Computed values

1. InGaZnO4 (R3m) with Nb on 25% of the Zn sites (3.1×10²¹ cm⁻³), crystal with Ga and Zn in separate layers, periodic array of neutral dopants, at the undoped r2SCAN lattice, no spin-orbit coupling: TASK on r2SCAN geometries (remark: not checked against measurements) E_F − E_CBM 1.875 eV